When ordered Mg0.8Zn0.2O (space group R-3m) is calculated with DFT (PBE), the calculated direct gap Eg,dir is 3.247 eV.